crystal  system  functional  remark  forward activation barrier from the adsorbed reactant [eV]  activation barrier for the back reaction starting from separately adsorbed products [eV]
H transfer to the surface (SiH₄* → SiH₃* + H*) on the Si-terminated (112) slab of tetragonal MoSi₂ with a preadsorbed F layer of 9.7 atoms nm⁻²  periodic surface cell of 1.24 square nanometres  r²SCAN+rVV10//rev-vdW-DF2  the same calculation in rev-vdW-DF2 missed its lab check on clean surfaces' barriers; the surface itself rearranges; the barrier may be too high, as the path starts above the reactants' lowest state; the layer rearranges into a higher form than its reference, and a lower one may exist; may include a further rebuilding of the surface  1.06  1.19